amorphous InGaZnO4, Ga atom (neighbours O at 1.84, 1.85 and 1.87 Å; H at 1.59 Å; nearest metal Zn at 2.69 Å; 1.59 Å from the defect) at an O vacancy holding two H (charge 0; as two H on metals; the missing O was bonded to 1 In, 1 Ga and 1 Zn; nearest metals Ga at 1.9 Å, Zn at 2.3 Å, In at 2.5 Å, Ga at 2.8 Å and Ga at 3.1 Å) by r²SCAN ΔSCF (remark: not checked against measurements; a learned potential made the glass; includes a lasting rearrangement of the glass) → Ga 2p core-level binding energy shift relative to the Ga average in the defect-free film -0.08 eV